Simulation summary

1. BaTeF6 [Fdd2], uniaxial strain ∥ [010]: -2%: DFT (PBEsol) strain energy E_s 1.737 meV atom⁻¹, uniaxial tensile stress (negative in compression) -1.492 GPa